Computed values

formula, case, method, remark, lower limit of log10 of the uptake rate on TiN(100) over that on HfO2 (250 °C), lower limit of log10 of the uptake rate on TiN(100) over that on HfO2 (400 °C), lower limit of log10 of the uptake rate on TiN(100) over that on HfO2 (550 °C), upper limit of log10 of the uptake rate on TiN(100) over that on HfO2 (250 °C), upper limit of log10 of the uptake rate on TiN(100) over that on HfO2 (400 °C), upper limit of log10 of the uptake rate on TiN(100) over that on HfO2 (550 °C)
pristine TiN(100) against an amorphous HfO2 surface carrying 6.7 OH groups per nm², "initial uptake of MoO2Cl2 after the inhibitor butylphosphonic acid (100 Pa; a full layer wherever it stays), precursor supplied at 10 Pa", transition-state theory on rev-vdW-DF2//r²SCAN+rVV10 (no better than guessing on published processes), "this method missed its lab check on sticking probabilities; first steps on ideal surfaces, not a film's selectivity; one patch of a glass that a learned potential made; the limits are for a further step that takes 1 s or no time; this approach missed its lab check on selectivity; uptake on HfO2 is rough; uptake on TiN(100) is rough", -35.5, -30.9, -27.9, -22.5, -17.7, -14.7